non-crystalline SiO2 of normal mass density from a bond-switching simulation, one HF molecule, at one cell's bottleneck, in a ring of 7 Si and 7 O atoms, centred 2.45 Å from the nearest atom of the undisturbed glass, closest contact H to O 1.62 Å; transition-state theory on r2SCAN+rVV10 (remark: not checked against measurements; the glass is a bond-switching model; may hold only below about 10^3 Pa; uncertain by an order of magnitude or more; a real film may be far more permeable); log₁₀[P/(mol m⁻¹ s⁻¹ Pa⁻¹)] (that cell, dilute gas, 25 °C) -14.4
a-As2Se3, one H2O molecule; transition-state theory on rev-vdW-DF2 on r2SCAN+rVV10 geometries (remark: not checked against measurements; a learned potential made the glass; may hold only below about 10^3 Pa; uncertain by an order of magnitude or more; a real film may be far more permeable; in some cells one of the path's saddles is unconfirmed, so the barrier may be too low, or a lower path may be missing); log10 permeability in mol/(m s Pa) at 25 °C (dilute-gas limit, median of 5 cells) -20.4
a-GeS2, one CO2 molecule; transition-state theory on r2SCAN on r2SCAN+rVV10 geometries (remark: not checked against measurements; a learned potential made the glass; may hold only below about 10^5 Pa; uncertain by an order of magnitude or more; a real film may be far more permeable; in some cells the barrier is only a lower bound for its path); log10 permeability in mol/(m s Pa) at 25 °C (dilute-gas limit, median of 5 cells) -26.4
a-MgAl2O4, one Ar atom, at one cell's bottleneck, in a ring of 4 Al, 1 Mg and 5 O atoms, centred 1.29 Å from the nearest atom of the undisturbed glass, closest contact Ar to Al 2.23 Å; transition-state theory on r2SCAN+rVV10 (remark: not checked against measurements; a learned potential made the glass; bonds of the glass change; a lower path may be missing; uncertain by an order of magnitude or more; a real film may be far more permeable); log₁₀[P/(mol m⁻¹ s⁻¹ Pa⁻¹)] (that cell, dilute gas, 25 °C) -105.5; log₁₀[P/(mol m⁻¹ s⁻¹ Pa⁻¹)] (that cell, dilute gas, 200 °C) -71.8; log₁₀[P/(mol m⁻¹ s⁻¹ Pa⁻¹)] (that cell, dilute gas, 400 °C) -54.7
a-Ga2O3, one Ar atom, bottleneck geometry for a single cell: centre to nearest atom of the empty glass 2.05 Å, shortest guest–glass separation Ar···Ga 2.48 Å; transition-state theory on r2SCAN+rVV10 (remark: not checked against measurements; a learned potential made the glass; bonds of the glass change; one of the path's saddles is unconfirmed, so the barrier may be too low; a lower path may be missing; uncertain by an order of magnitude or more; a real film may be far more permeable); log₁₀[P/(mol m⁻¹ s⁻¹ Pa⁻¹)] (that cell, dilute gas, 25 °C) -82.3; log₁₀[P/(mol m⁻¹ s⁻¹ Pa⁻¹)] (that cell, dilute gas, 200 °C) -57.2; log₁₀[P/(mol m⁻¹ s⁻¹ Pa⁻¹)] (that cell, dilute gas, 400 °C) -44.4
a-GeSe2, one CH4 molecule, bottleneck geometry for a single cell: centre to nearest atom of the empty glass 1.84 Å, shortest guest–glass separation H···Se 2.52 Å; transition-state theory on r2SCAN+rVV10 (remark: not checked against measurements; a learned potential made the glass; the gas only turns or shifts at the saddle; the barrier is only a lower bound for its path; a lower path may be missing; uncertain by an order of magnitude or more; a real film may be far more permeable); log₁₀[P/(mol m⁻¹ s⁻¹ Pa⁻¹)] (that cell, dilute gas, 25 °C) -32.7; log₁₀[P/(mol m⁻¹ s⁻¹ Pa⁻¹)] (that cell, dilute gas, 200 °C) -26.0; log₁₀[P/(mol m⁻¹ s⁻¹ Pa⁻¹)] (that cell, dilute gas, 400 °C) -22.6
a-TiSi2O6, one Ne atom, at one cell's bottleneck, in a ring of 2 Ti, 4 Si and 6 O atoms, centred 1.91 Å from the nearest atom of the undisturbed glass, closest contact Ne to O 2.45 Å; transition-state theory on r2SCAN+rVV10 (remark: not checked against measurements; a learned potential made the glass; uncertain by an order of magnitude or more; a real film may be far more permeable); log₁₀[P/(mol m⁻¹ s⁻¹ Pa⁻¹)] (that cell, dilute gas, 25 °C) -19.8; log₁₀[P/(mol m⁻¹ s⁻¹ Pa⁻¹)] (that cell, dilute gas, 200 °C) -17.6; log₁₀[P/(mol m⁻¹ s⁻¹ Pa⁻¹)] (that cell, dilute gas, 400 °C) -16.4; log₁₀[P/(mol m⁻¹ s⁻¹ Pa⁻¹)] (that cell, dilute gas, 900 °C) -15.2
a-LaAlO3, one H2 molecule; transition-state theory on r2SCAN+rVV10 (remark: not checked against measurements; a learned potential made the glass; for the intact gas, which may also react with the glass; uncertain by an order of magnitude or more; a real film may be far more permeable; in some cells the gas reacts beyond the saddle, or a lower path may be missing); log10 permeability in mol/(m s Pa) at 25 °C (dilute-gas limit, median of 5 cells) -38.3; log10 permeability in mol/(m s Pa) at 200 °C (dilute-gas limit, median of 5 cells) -29.2; log10 permeability in mol/(m s Pa) at 400 °C (dilute-gas limit, median of 5 cells) -24.7
amorphous Sc2O3, one Ne atom; transition-state theory on r2SCAN+rVV10 (remark: not checked against measurements; a learned potential made the glass; uncertain by an order of magnitude or more; a real film may be far more permeable; in some cells one of the path's saddles is unconfirmed, so the barrier may be too low, or a lower path may be missing, or the gas only turns or shifts at the saddle); log10 permeability in mol/(m s Pa) at 25 °C (dilute-gas limit, median of 5 cells) -58.1; log10 permeability in mol/(m s Pa) at 200 °C (dilute-gas limit, median of 5 cells) -41.8; log10 permeability in mol/(m s Pa) at 400 °C (dilute-gas limit, median of 5 cells) -33.5
organosilicate glass (SiCOH) with one methyl group to each Si (modelled as Si22C22O33H66), one Cl2 molecule, at one cell's bottleneck, centred 2.22 Å from the nearest atom of the undisturbed glass, closest contact Cl to H 2.73 Å; transition-state theory on r2SCAN+rVV10 (remark: not checked against measurements; the glass is a bond-switching model; for the intact gas, which may also react with the glass; what the saddle joins is unconfirmed; the barrier is only a lower bound for its path; a lower path may be missing; uncertain by an order of magnitude or more; a real film may be far more permeable); log₁₀[P/(mol m⁻¹ s⁻¹ Pa⁻¹)] (that cell, dilute gas, 25 °C) -16.6; log₁₀[P/(mol m⁻¹ s⁻¹ Pa⁻¹)] (that cell, dilute gas, 200 °C) -15.9; log₁₀[P/(mol m⁻¹ s⁻¹ Pa⁻¹)] (that cell, dilute gas, 400 °C) -15.5
amorphous HfAl2O5, one H2 molecule; transition-state theory on r2SCAN+rVV10 (remark: not checked against measurements; a learned potential made the glass; for the intact gas, which may also react with the glass; may be too low, as a cell with no path isn't counted; uncertain by an order of magnitude or more; a real film may be far more permeable; in some cells one of the path's saddles is unconfirmed, so the barrier may be too low); log10 permeability in mol/(m s Pa) at 25 °C (dilute-gas limit, median of 4 cells) -43.6; log10 permeability in mol/(m s Pa) at 200 °C (dilute-gas limit, median of 4 cells) -32.5; log10 permeability in mol/(m s Pa) at 400 °C (dilute-gas limit, median of 4 cells) -26.9
a-ZrSiO4, one Kr atom, bottleneck geometry for a single cell: centre to nearest atom of the empty glass 1.65 Å, shortest guest–glass separation Kr···O 2.58 Å; transition-state theory on r2SCAN+rVV10 (remark: not checked against measurements; a learned potential made the glass; bonds of the glass change; what the saddle joins is unconfirmed; uncertain by an order of magnitude or more; a real film may be far more permeable); log₁₀[P/(mol m⁻¹ s⁻¹ Pa⁻¹)] (that cell, dilute gas, 25 °C) -77.0; log₁₀[P/(mol m⁻¹ s⁻¹ Pa⁻¹)] (that cell, dilute gas, 200 °C) -53.9; log₁₀[P/(mol m⁻¹ s⁻¹ Pa⁻¹)] (that cell, dilute gas, 400 °C) -42.2; log₁₀[P/(mol m⁻¹ s⁻¹ Pa⁻¹)] (that cell, dilute gas, 900 °C) -30.3
a-Zr2Al2O7, one triplet O2 molecule, at one cell's bottleneck, in a ring of 3 Al, 3 Zr and 6 O atoms, centred 0.66 Å from the nearest atom of the undisturbed glass, closest contact O to Zr 2.18 Å; transition-state theory on r2SCAN+rVV10 (remark: not checked against measurements; a learned potential made the glass; bonds of the glass change; the search can miss sites where the gas takes an electron or reacts; for the intact gas, which may also react with the glass; uncertain by an order of magnitude or more; a real film may be far more permeable); log₁₀[P/(mol m⁻¹ s⁻¹ Pa⁻¹)] (that cell, dilute gas, 25 °C) -67.7; log₁₀[P/(mol m⁻¹ s⁻¹ Pa⁻¹)] (that cell, dilute gas, 200 °C) -48.3; log₁₀[P/(mol m⁻¹ s⁻¹ Pa⁻¹)] (that cell, dilute gas, 400 °C) -38.4
borophosphosilicate glass (BPSG) with 3 B and 2 P atoms per 14 Si atoms (Si28B6P4O75 cell), one N2 molecule, at one cell's bottleneck, in a ring of 5 Si, 3 B, 2 P and 10 O atoms, centred 1.99 Å from the nearest atom of the undisturbed glass, closest contact N to B 2.56 Å; transition-state theory on r2SCAN+rVV10 (remark: not checked against measurements; the glass is a bond-switching model; uncertain by an order of magnitude or more; a real film may be far more permeable); log₁₀[P/(mol m⁻¹ s⁻¹ Pa⁻¹)] (that cell, dilute gas, 25 °C) -31.4; log₁₀[P/(mol m⁻¹ s⁻¹ Pa⁻¹)] (that cell, dilute gas, 200 °C) -25.3; log₁₀[P/(mol m⁻¹ s⁻¹ Pa⁻¹)] (that cell, dilute gas, 400 °C) -22.1; log₁₀[P/(mol m⁻¹ s⁻¹ Pa⁻¹)] (that cell, dilute gas, 900 °C) -18.8
a-MgSiO3, one He atom, at one cell's bottleneck, in a ring of 2 Mg, 3 Si and 5 O atoms, centred 1.82 Å from the nearest atom of the undisturbed glass, closest contact He to Mg 1.88 Å; transition-state theory on r2SCAN+rVV10 (remark: not checked against measurements; a learned potential made the glass; uncertain by an order of magnitude or more; a real film may be far more permeable); log₁₀[P/(mol m⁻¹ s⁻¹ Pa⁻¹)] (that cell, dilute gas, 25 °C) -27.0; log₁₀[P/(mol m⁻¹ s⁻¹ Pa⁻¹)] (that cell, dilute gas, 200 °C) -22.0; log₁₀[P/(mol m⁻¹ s⁻¹ Pa⁻¹)] (that cell, dilute gas, 400 °C) -19.4; log₁₀[P/(mol m⁻¹ s⁻¹ Pa⁻¹)] (that cell, dilute gas, 900 °C) -16.9
amorphous GeO2, one H2O molecule; transition-state theory on rev-vdW-DF2 on r2SCAN+rVV10 geometries (remark: not checked against measurements; a learned potential made the glass; uncertain by an order of magnitude or more; a real film may be far more permeable; in some cells what the saddle joins is unconfirmed, or one of the path's saddles is unconfirmed, so the barrier may be too low, or a lower path may be missing, or the gas only turns or shifts at the saddle); log10 permeability in mol/(m s Pa) at 200 °C (dilute-gas limit, median of 5 cells) -16.4; log10 permeability in mol/(m s Pa) at 400 °C (dilute-gas limit, median of 5 cells) -16.1